First-principles data

Calculations on near-interface oxygen vacancy in a-ZrO$_{2}$/a-Al$_{2}$O$_{3}$ (layer: amorphous ZrO$_{2}$, distance from interface 1: 2.0 Å, bonded atoms: 3 Zr) with TASK (remark: one site in one model; shallow levels aren't counted; the defect moves or rebonds away from this site; a lower structure may be missing) yield an energetically favored charge state with the Fermi level at the top of the valence band of amorphous ZrO$_{2}$ of 2 e and a stable charge state at the CBM of amorphous ZrO$_{2}$ of -2 e.